r2SCAN+rVV10 with HSE06 band edges run on Fm-3m VN(100) on Fm-3m NiO(100) (remark: this method failed a lab check: a barrier's change between two metals on one substrate) finished: φ_Bn = 1.58 eV, φ_Bp = 3.05 eV
DFT (r2SCAN) run on PtBi on ZnO(0001) finished: interfacial energy = 1.01 J m⁻²
DFT (r2SCAN) run on crystalline Zr3YN4 on amorphous Al2O3 with 7 O/nm² between them (remark: a learned potential made the glass; this method failed its lab check) finished: effective workfunction Φ_eff = 5.057 eV
r2SCAN+rVV10 with HSE06 band edges run on cubic CdTe(110)/tetragonal Sr2ZnN2(001) junction finished: VBO (CdTe − Sr2ZnN2) = -1.26 eV, CBO (CdTe − Sr2ZnN2) = -1.59 eV
DFT (r2SCAN) run on Mo2C on AlGaAs2(001) finished: interfacial energy = 1.86 J m⁻²
r2SCAN+rVV10 run on Ir(111)–LiF(110) interface (remark: this method failed a lab check: a work of adhesion's change between two substrates) finished: work of separation W_sep = 0.60 J m⁻², min(W_sep, 2γ_metal) = 0.60 J m⁻², contact angle θ = 142 degrees
DFT (r2SCAN) run on Pt2Si on Si(001), with segregated Ga finished: interfacial energy = 0.60 J m⁻²
r2SCAN+rVV10 with HSE06 band edges run on cubic Si(111)/rhombohedral InSe(0001) junction finished: VBO (Si − InSe) = -0.56 eV, CBO (Si − InSe) = -0.57 eV
DFT (r2SCAN) run on Cr3Si on Si(110), with Al segregation finished: interfacial energy = 1.48 J m⁻²
r2SCAN with HSE06 band edges run on Mg on AlGaAs2(001) (remark: this method failed a lab check: a barrier's change between two contacts on one III–V crystal; this method failed a lab check: a barrier's change between two nitrides or other such compounds on Si or Ge) finished: φ_Bn = 0.90 eV, φ_Bp = 0.84 eV
r2SCAN+rVV10 with HSE06 band edges run on tetragonal ZnSnP2(100)/tetragonal ZnSiAs2(100) junction, coincidence cell 3 (remark: not checked against measurements) finished: VBO (ZnSnP2 − ZnSiAs2) = -0.22 eV, CBO (ZnSnP2 − ZnSiAs2) = -0.20 eV
r2SCAN+rVV10 with HSE06 band edges run on orthorhombic InGaN2(100) [wurtzite (11-20)]/cubic K2Te(110) junction finished: VBO (InGaN2 − K2Te) = -0.04 eV, CBO (InGaN2 − K2Te) = -1.22 eV